PET-OMat-S (machine-learned potential) run on HfZrTi2S4Se4 (space group C2/m) (remark: doubtful: it includes the strain energy of another functional's geometry) finished: enthalpy of mixing ΔH_mix from the P2/m end members ZrTiS2Se2 and HfTiS2Se2 = 0.087 meV per atom